DFT results

formula  symmetry  case  method  remark  largest principal self-force constant with all other atoms frozen [eV/Å²]  on-site IFC (intermediate axis, other atoms fixed) [eV/Å²]  on-site force constant along the softest direction (all other atoms fixed) [eV/Å²]
HfO2  Pca21  interstitial O next to interstitial O, charge -4, at a 3-fold site of O, C1 symmetry, atom: the defect's O with the longer distance to its nearest Hf, with 3 Hf and 4 O as neighbours  r²SCAN  -  29.8  16.5  7.84
theta-Al2O3  -  Ga_Al-N_O associate, charge -1, at a 4-fold site of O, Cs symmetry, atom: the defect's N, with 1 Ga and 3 Al as neighbours  r²SCAN  -  38.9  22.9  19.6
zinc-blende GaAs  F-43m, no. 216  C_As-Sn_Ga associate, charge 0, C3v symmetry, atom: the defect's C, with 3 Ga and 1 Sn as neighbours  r²SCAN  -  12.8  12.8  12.4
wurtzite GaN  P6_3mc, no. 186  Li_Ga-Sn_Ga associate, charge -1, Cs symmetry, atom: the defect's Li, with 4 N as neighbours  r²SCAN  -  6.35  6.04  5.36
BN  F-43m  N on B's site, charge +1, C3v symmetry, atom: the defect's N, with 3 N as neighbours  r²SCAN  -  36.2  35.1  28.4
w-AlN  -  Be_Al-Be_Al associate, charge -1, Cs symmetry, atom: the defect's Be with the shorter distance to its nearest N, with 3 N as neighbours  r²SCAN  -  14.0  12.9  6.82
β-Ga2O3  C2/m, no. 12  O_i-O_i associate, charge 0, at a 3-fold site of O, C1 but nearly Cs symmetry, atom: one of the defect's two O, with 1 O and 1 Ga as neighbours  r²SCAN  -  29.1  13.0  2.34
zinc-blende InP  -  Mg_In-P_In associate, charge 0, C1 symmetry, atom: the defect's P, with 4 P as neighbours  r²SCAN  further local modes may be missing  10.4  9.38  5.94